Calculated properties

We ran DFT-r2SCAN on the NiSi(212)/Si(001) contact (remark: an idealized interface; this method failed its lab check) and found that its barrier height for electrons (ΦB,n) is 0.57 eV and its p-type Schottky barrier height is 0.21 eV.
When F-43m AlAs(110) on a P-4m2 HgCdTe₂(100) [zincblende (110)] substrate is calculated with r²SCAN+rVV10, the ideal work of separation (W_sep) is 0.54 J/m2, the shortest nearest-neighbour distance across the interface is 2.47 Å and the interface dipole Δ is 0.20 eV.
We ran DFT-r2SCAN on the CaAg–Ge(111) interface and found that its interfacial energy is -0.44 J/m2.
We ran r²SCAN+rVV10 with HSE06 band edges on 1L-HfS₂/1L-GaS and found that its conduction band step from GaS to HfS₂ is -1.339 eV.
When Rh(111) on TiO2(101) (rutile structure) is calculated with r²SCAN+rVV10 with HSE06 band edges, the Schottky barrier height for electrons is 0.96 eV. When Rh on TiO2 (rutile) is measured, the Schottky barrier for electrons is 0.6 eV (n-type, in air).
We ran r²SCAN+rVV10 with HSE06 band edges on CeO₂(110) with an Ag(111) overlayer and found that its Schottky barrier height for electrons is 1.09 eV.
We ran r²SCAN+rVV10 on Amm2 La4O4Se3(110) on I-42d AgInTe2(110) and found that its ideal work of separation (W_sep) is 0.77 J/m2, its shortest nearest-neighbour distance across the interface is 2.08 Å and its interface dipole Δ is -1.17 eV.
We ran r²SCAN with hybrid band edges on a-Sc₀.₅Ta₀.₅O₁.₇₁N₀.₁₉ on top of 4H-SiC (remark: a learned potential made the glass; this method failed a lab check: barrier for electrons) and found that its conduction band offset (Sc₀.₅Ta₀.₅O₁.₇₁N₀.₁₉ relative to 4H-SiC) is 0.262 eV.